First-principles data

SevenNet-0 (machine-learned potential) gives LiFeSnPbO6 (R3) a Voigt–Reuss–Hill shear modulus of 48.43 GPa, an isotropic Young's modulus in the Voigt–Reuss–Hill (VRH) scheme of 123.8 GPa, an elastic modulus C11 of 181.3 GPa, an elastic modulus C12 of 78.86 GPa, an elastic modulus C13 of 54.05 GPa and an elastic modulus C33 of 122.9 GPa.